Calculated properties

Task: estimate the r²SCAN result for YZrRh (space group Pnma).
Answer: number of electrons in occupied 4d states per Y atom 2.0, occupied Y 4d band centre relative to E_F -1.87 eV, number of electrons in occupied 4d states per Zr atom 3.0, occupied Zr 4d band centre relative to E_F -1.97 eV, number of electrons in occupied 4d states per Rh atom 8.3 and occupied Rh 4d band centre relative to E_F -2.89 eV

Task: estimate the r²SCAN result for SrNiPdGa (space group R3m).
Answer: number of electrons in occupied 3d states per Ni atom 9.0, occupied Ni 3d band centre relative to E_F -1.48 eV, number of electrons in occupied 4d states per Pd atom 9.4, occupied Pd 4d band centre relative to E_F -3.42 eV, number of electrons in occupied 4s states per Ga atom 1.4 and occupied Ga 4s band centre relative to E_F -6.79 eV

Q: What does r²SCAN+rVV10 give for Ag2HgF6 (space group P-1)?
A: The number of electrons in occupied 4d states per Ag atom is 9.3, the occupied Ag 4d band center relative to the valence band maximum is -2.47 eV, the number of electrons in occupied 5d states per Hg atom is 9.9, the occupied Hg 5d band center relative to the valence band maximum is -4.54 eV, the number of electrons in occupied 2p states per F atom is 5.7 and the occupied F 2p band center relative to the valence band maximum is -3.42 eV.

Q: What does r²SCAN give for Y3Pd2Ge3 (space group Cmcm)?
A: The number of electrons in occupied 4d states per Y atom is 2.0, the occupied Y 4d band centre relative to E_F is -2.51 eV, the number of electrons in occupied 4d states per Pd atom is 9.2, the occupied Pd 4d band centre relative to E_F is -3.62 eV, the number of electrons in occupied 4s states per Ge atom is 1.4 and the occupied Ge 4s band centre relative to E_F is -8.87 eV.

Q: What does r²SCAN give for Zr5Si2Sb2 (space group Cmce)?
A: The number of electrons in occupied 4d states per Zr atom is 3.2, the occupied Zr 4d band centre relative to E_F is -2.19 eV, the number of electrons in occupied 3p states per Si atom is 3.0, the occupied Si 3p band centre relative to E_F is -3.25 eV, the number of electrons in occupied 5s states per Sb atom is 1.5 and the occupied Sb 5s band centre relative to E_F is -10.08 eV.

Q: What does r²SCAN give for delafossite CuInO2 (space group R-3m)?
A: The number of electrons in occupied 2p states per O atom is 5.0 and the occupied O 2p band center relative to the valence band maximum is -4.38 eV.

Task: estimate the r²SCAN result for CrIrPd2 (space group P4/mmm).
Answer: number of electrons in occupied 3d states per Cr atom 4.9, occupied Cr 3d band centre relative to E_F -2.18 eV, number of electrons in occupied 5d states per Ir atom 8.0, occupied Ir 5d band centre relative to E_F -2.74 eV, number of electrons in occupied 4d states per Pd atom 9.2 and occupied Pd 4d band centre relative to E_F -3.46 eV

Task: estimate the r²SCAN result for CaCu8Sn3 (space group P3m1).
Answer: number of electrons in occupied 3d states per Cu atom 9.8, occupied Cu 3d band centre relative to E_F -3.25 eV, number of electrons in occupied 5s states per Sn atom 1.6, occupied Sn 5s band centre relative to E_F -7.31 eV, number of electrons in occupied 5p states per Sn atom 3.1 and occupied Sn 5p band centre relative to E_F -3.85 eV

Task: estimate the r²SCAN result for BaIrInSn (space group R3m).
Answer: number of electrons in occupied 5p states per In atom 2.3, occupied In 5p band centre relative to E_F -2.73 eV, number of electrons in occupied 5s states per Sn atom 1.4, occupied Sn 5s band centre relative to E_F -7.55 eV, number of electrons in occupied 5p states per Sn atom 2.9 and occupied Sn 5p band centre relative to E_F -2.97 eV

Q: What does r²SCAN give for Sc2Pd2In (space group Immm)?
A: The number of electrons in occupied 5p states per In atom is 2.7 and the occupied In 5p band centre relative to E_F is -2.58 eV.

Task: estimate the r²SCAN result for Sr2BiOsO6 (space group C2/m).
Answer: number of electrons in occupied 6s states per Bi atom 1.7, occupied Bi 6s band center relative to the valence band maximum -8.86 eV, number of electrons in occupied 6p states per Bi atom 1.3, occupied Bi 6p band center relative to the valence band maximum -5.20 eV, number of electrons in occupied 5d states per Os atom 5.3 and occupied Os 5d band center relative to the valence band maximum -4.30 eV

Task: estimate the r²SCAN result for Sm2As4O9 (space group P-1).
Answer: number of electrons in occupied 5d states per Sm atom 1.1, occupied Sm 5d band center relative to the valence band maximum -3.45 eV, number of electrons in occupied 4s states per As atom 1.3, occupied As 4s band center relative to the valence band maximum -6.92 eV, number of electrons in occupied 4p states per As atom 1.8 and occupied As 4p band center relative to the valence band maximum -3.80 eV

Task: estimate the r²SCAN result for Hf6CuC4 (space group Cmcm).
Answer: number of electrons in occupied 5d states per Hf atom 2.9, number of electrons in occupied 3d states per Cu atom 9.6, occupied Cu 3d band centre relative to E_F -3.71 eV, number of electrons in occupied 2p states per C atom 3.4 and occupied C 2p band centre relative to E_F -3.11 eV

Q: What does r²SCAN give for ZrBeGe (space group P63/mmc)?
A: The number of electrons in occupied 4d states per Zr atom is 3.1, the occupied Zr 4d band centre relative to E_F is -2.58 eV, the number of electrons in occupied 4s states per Ge atom is 1.0, the occupied Ge 4s band centre relative to E_F is -10.20 eV, the number of electrons in occupied 4p states per Ge atom is 2.8 and the occupied Ge 4p band centre relative to E_F is -3.91 eV.

Q: What does r²SCAN give for TlHgRhF6 (space group P312)?
A: The number of electrons in occupied 4d states per Rh atom is 7.0, the occupied Rh 4d band center relative to the valence band maximum is -1.89 eV, the number of electrons in occupied 2p states per F atom is 5.6 and the occupied F 2p band center relative to the valence band maximum is -4.38 eV.

Q: What does r²SCAN give for Sc4PdSnO (space group Cmcm)?
A: The number of electrons in occupied 3d states per Sc atom is 1.8, the occupied Sc 3d band centre relative to E_F is -1.98 eV, the number of electrons in occupied 4d states per Pd atom is 9.3, the occupied Pd 4d band centre relative to E_F is -3.34 eV, the number of electrons in occupied 5s states per Sn atom is 1.4 and the occupied Sn 5s band centre relative to E_F is -7.95 eV.

Task: estimate the r²SCAN result for Y3Cu2Al4 (space group C2/m).
Answer: number of electrons in occupied 4d states per Y atom 2.2, occupied Y 4d band centre relative to E_F -2.12 eV, number of electrons in occupied 3d states per Cu atom 9.7, occupied Cu 3d band centre relative to E_F -3.22 eV, number of electrons in occupied 3p states per Al atom 2.4 and occupied Al 3p band centre relative to E_F -2.35 eV

Q: What does r²SCAN give for Li2Ba3PaO6 (space group P-3m1)?
A: The number of electrons in occupied 5p states per Ba atom is 5.9, the occupied Ba 5p band centre relative to E_F is -14.26 eV, the number of electrons in occupied 6d states per Pa atom is 1.7, the occupied Pa 6d band centre relative to E_F is -5.30 eV, the number of electrons in occupied 5f states per Pa atom is 1.6 and the occupied Pa 5f band centre relative to E_F is -4.14 eV.

Q: What does r²SCAN give for Sc2Co2Sn2C (space group C2/m)?
A: The number of electrons in occupied 5p states per Sn atom is 3.0, the occupied Sn 5p band centre relative to E_F is -3.18 eV, the number of electrons in occupied 2p states per C atom is 3.4 and the occupied C 2p band centre relative to E_F is -4.27 eV.

Q: What does r²SCAN give for SrRh4Sn2 (space group P42/mnm)?
A: The number of electrons in occupied 4d states per Rh atom is 8.4, the occupied Rh 4d band centre relative to E_F is -2.39 eV, the number of electrons in occupied 5s states per Sn atom is 1.4, the occupied Sn 5s band centre relative to E_F is -7.95 eV, the number of electrons in occupied 5p states per Sn atom is 2.8 and the occupied Sn 5p band centre relative to E_F is -3.07 eV.

Task: estimate the r²SCAN result for AuCu3-type ThIn3.
Answer: number of electrons in occupied 6d states per Th atom 3.1, occupied Th 6d band centre relative to E_F -2.42 eV, number of electrons in occupied 5f states per Th atom 0.4, occupied Th 5f band centre relative to E_F -1.05 eV, number of electrons in occupied 5s states per In atom 1.1 and occupied In 5s band centre relative to E_F -5.34 eV

Task: estimate the r²SCAN result for LaYAg4 (space group Cmmm).
Answer: number of electrons in occupied 4d states per Ag atom 9.7 and occupied Ag 4d band centre relative to E_F -5.14 eV

Task: estimate the r²SCAN result for Fe3Pt12Ga (space group P4/mmm).
Answer: number of electrons in occupied 4p states per Ga atom 2.2 and occupied Ga 4p band centre relative to E_F -5.02 eV

Q: What does r²SCAN+rVV10 give for FrMg4P3 (space group P4/mmm)?
A: The number of electrons in occupied 3p states per P atom is 5.0 and the occupied P 3p band center relative to the valence band maximum is -1.58 eV.